## Fe4ScY in F-43m, No. 216, neutral V_Sc, calculated in a cell of 24 atoms
DFT-PBEsol results
average DOS within approximately ±0.4 eV of the Fermi level: 1.024 states/eV per atom
DOS spin polarization near EF: -20.52 %
total magnetization of the cell: 24.1 μB
largest atomic spin magnetic moment: 1.711 μB

## γ-CuTi (110) in P4/nmm, No. 129, 8.8 Å thick
MACE-MPA-0 (machine-learned potential) results
surface energy per unit area: 1.67 J m⁻²

## As4Sc3Th in Pm-3m, No. 221, neutral V_Th, calculated in a cell of 32 atoms
DFT (r2SCAN) results
mean radial shift ⟨Δr⟩ of the defect's first neighbours (negative if inward): -0.094 Å
largest host-atom relaxation distance: 0.094 Å

## IrMoO8Ru2 in Pm, No. 6
MS2 results
remark: doubtful: it includes the strain energy of another functional's geometry
ΔH_mix relative to Ru3IrO8 (P2/m) and Mo3IrO8 (P2/m): -11.25 meV atom⁻¹

## PbSnS2 in Amm2, (010) surface, 4.1 Å film
HSE06@PBE results
IP: 5.45 eV

## Ti5NbN6 in C2/m, (100) surface, 9.0 Å film
DFT-PBEsol results
average DOS within approximately ±0.2 eV of the Fermi level: 0.439 states/eV per atom

## AlGa2N3 in Imm2, (100) surface, 4.7 Å film
HSE06@PBE results
electron affinity (EA): 3.72 eV

## Mo2W (001) in Fmmm, No. 69, 20.0 Å thick
DFT-PBE results
work function: 4.52 eV